[WC] InB2P2As in I-4m2: DOS within ~0.4 eV of E_F = 0.062 states/eV per atom
[r²SCAN] MoReS2Te2 in Imm2, Bi on the Te site (BiTe) (next to 2 Mo and 1 Re), 25% Bi doping (remark: doubtful: the average over energy may be far from the value at the Fermi level itself, and can even change the other way): DOS within ~0.4 eV of E_F = 0.304 states/eV per atom
[GGA-PBE] ZrWS2 in Pmm2, Se on the S site (SeS) (next to 4 W and 2 Zr), 12.5% Se doping: DOS within ~0.4 eV of E_F = 0.492 states/eV per atom
[GGA-PBE] PtNiSi in P3m1: DOS within ~0.4 eV of E_F = 0.362 states/eV per atom